Simulation summary

Crystal; Space group; Method; Hole mass (in the ab plane) [m_e]; Hole mass (along c) [m_e]
CrErTeO6; P-31c, trigonal; r2SCAN+U; 4.0; 5.4